Computed values

formula  symmetry  theory  free-carrier plasma energy without interband screening [eV]  minimum principal-axis bare plasma energy ħω_p,min [eV]  position of the lowest plasmon resonance [eV]  −ε′/ε″ (633 nm)  solar absorptance of an opaque sample [%]  daylight transmission at 10 nm thickness [%]
Ga8InMg3  P3m1  r2SCAN  6.94  4.86  13.12  1.4  14  9
AgSc2  I4/mmm  r2SCAN  3.77  2.41  11.74  0.04  46  30